DFT results

HfTa3WC5 in I4mm, (110) surface, 6.7 Å film / rev-vdW-DF2 / E_vac − EF 3.93 eV
Nb3W4Mo4(110) surface in C2/m, d_slab = 8.9 Å / r2SCAN / E_vac − EF 4.40 eV
WV3Se8, sheet / v2-sregTM (remark: doubtful) / E_vac − EF 5.58 eV
Sc5Ru4In(101) surface in P4/mmm, d_slab = 9.4 Å / optB88-vdW / E_vac − EF 3.82 eV
SrGeF(11-20) surface in R-3m, d_slab = 6.1 Å / r2SCAN (remark: doubtful) / E_vac − EF 2.94 eV
Ca3RhIn3Ge2, (10-10) film, around 13 Å in thickness, indices relative to the ordered structure's axes, outermost Ca exchanged for Sr / HSE06 / E_vac − EF 2.76 eV
IrIn in C2/m, (010) surface, 4.4 Å film / PBEsol / E_vac − EF 4.65 eV
Co, (0001) film, about 10 Å thick, with Ir for the outermost Co / PBEsol+SOC / E_vac − EF 5.47 eV
Mg2Ag3In(10-10) surface in P-3m1, d_slab = 12.2 Å / PBEsol / E_vac − EF 3.76 eV
HfCoSi(001) surface in Pnma, d_slab = 3.5 Å / r2SCAN / E_vac − EF 3.63 eV
Ir5Rh4 in Immm, (001) surface, 11.4 Å film / r2SCAN / E_vac − EF 5.53 eV
YAu4 in C2/m, (001) surface, 9.4 Å film / r2SCAN / E_vac − EF 4.78 eV
Cr in Im-3m, (311) surface, 8.9 Å film / HLE17 / E_vac − EF 4.16 eV; vs measured: Cr (Im-3m): work function = 4.5 eV (in vacuum)
Pt2Au, (0001) film, around 14 Å thick, {111} surface in the parent cubic setting, substitutional Pd on the outermost Pt sites / PBEsol / E_vac − EF 5.37 eV
Ni8SnAs2 in P-1, (100) surface, 4.1 Å film / r2SCAN / E_vac − EF 4.63 eV
ZrRuNiIn(110) surface in F-43m, d_slab = 9.0 Å / PBEsol / E_vac − EF 4.15 eV
VMo6 in R-3m, (10-11) surface, 7.5 Å film / r2SCAN / E_vac − EF 4.07 eV
Sc3Ru2Ni in P4/mmm, (110) surface, 9.0 Å film / HSE06 / E_vac − EF 3.93 eV
CuIn2Sn2 in C2/c, (110) surface, 11.2 Å film / HSE06 / E_vac − EF 4.13 eV
Ca6Mg2N(111) surface in Fm-3m, d_slab = 17.7 Å / PBEsol / E_vac − EF 3.32 eV
Zr3MoC2N2(010) surface in Cm, d_slab = 8.0 Å / PBEsol / E_vac − EF 3.22 eV
MgY3Ir2RhZn2(010) surface in Amm2, d_slab = 12.3 Å / r2SCAN / E_vac − EF 2.94 eV
TiW2Mn, (110) film, about 9 Å thick, with Hf for the outermost Ti / r2SCAN (remark: doubtful) / E_vac − EF 4.58 eV
SrTaIr(100) surface in P4/nmm, d_slab = 11.3 Å / HSE06 / E_vac − EF 3.18 eV